Simulation summary

Formula & Space group & System & Theory & RPBE band gap [eV] \\
\hline
Mg$_{2}$HfN$_{2}$ & P$\bar{3}$m1 & compare: mixture & RPBE & 0.00 \\